First-principles data

| compound | space group | system | theory | work function [eV] |
|---|---|---|---|---|
| PdAg3 | P-6m2 | (11-20) surface, 8.4 Å film | GGA-PBEsol | 4.42 |